rock-salt CaO, (1 1 0) face, 6.8-Å-thick slab
functional: HSE06@PBE
ionization potential: 5.0 eV

FeIr3 (Pm-3m), (1 1 1) face, 6.5-Å-thick slab
functional: PBEsol
remark: doubtful
work function: 5.4 eV